First-principles data

Compound  System  Functional  Remark  Vacancy creation energy referred to N₂ at 0 K, with no correction [eV]
short-circuited metal-insulator-metal stack (metal: Al(111), insulator: wurtzite Al₀.₆₇Sc₀.₃₃N(0001))  8 cation planes thick, ordered alloy with zigzag chains of the rarer cation, fcc Al strained to fit the film, abrupt single-domain model, polarized from bottom to top, with one N vacancy in the outermost layer at the top interface, one per 55 Å², neutral cell  PBEsol on r2SCAN+rVV10 geometries  not checked against measurements; an electrode reconstructed  3.55